formula & system & functional & result \\
\hline
product complex of the vapor-phase ligand redistribution WH$_{3}$Br$_{2}$ + AlH$_{3}$ → WH$_{4}$Br + AlH$_{2}$Br & in the doublet electronic state & ωB97X-D3(BJ) & entropy at 298 K and 1 bar relative to the separated reactants -144.7 J/(mol K); W-Al distance (additional bond between the two reactants) 2.64 Å; W-Al Mayer bond order (additional bond between the two reactants) 0.55; W-H distance (additional bond between the two reactants) 1.76 Å; W-H Mayer bond order (additional bond between the two reactants) 0.63; H-Al distance (additional bond between the two reactants) 1.74 Å \\
product complex of the gas-phase ligand exchange Ir(acac)(cod) + AlI3 → Ir(cod)I + Al(acac)I2 & singlet; acac: acetylacetonate, cod: 1,5-cyclooctadiene & ωB97X-D3(BJ) & entropy at 298 K and 1 bar relative to the separated reactants -197.4 J/(mol K); Ir-Al distance (additional bond between the two reactants) 2.49 Å; Ir-Al Mayer bond order (additional bond between the two reactants) 0.64; Ir-I distance (additional bond between the two reactants) 2.62 Å; Ir-I Mayer bond order (additional bond between the two reactants) 0.71; total Hirshfeld charge on the first reactant's atoms 0.15 e \\
product complex of the vapor-phase ligand redistribution MoO$_{2}$Br$_{2}$ + GeH$_{4}$ → MoH(O)$_{2}$Br + GeH$_{3}$Br & multiplicity = 1 & ωB97X-D3(BJ) & entropy at 298 K and 1 bar relative to the separated reactants -124.4 J/(mol K); total Hirshfeld charge on the first reactant's atoms -0.12 e \\
the product complex of the gas-phase ligand exchange ScCp3 + AlCl3 → ScCp2Cl + AlCpCl2 & singlet & ωB97X-D3(BJ) & entropy at 298 K and 1 bar relative to the separated reactants -168.4 J/(mol K); Sc-Cl distance (additional bond between the two reactants) 2.57 Å; Sc-Cl Mayer bond order (additional bond between the two reactants) 0.56; total Hirshfeld charge on the first reactant's atoms 0.14 e \\
the reactant complex of the gas-phase ligand exchange MoI4 + BCl3 → MoClI3 + BCl2I & triplet & ωB97X-D3(BJ) & entropy at 298 K and 1 bar relative to the separated reactants -132.6 J/(mol K); total Hirshfeld charge on the first reactant's atoms 0.02 e; net spin population on the first reactant's atoms 2.00 \\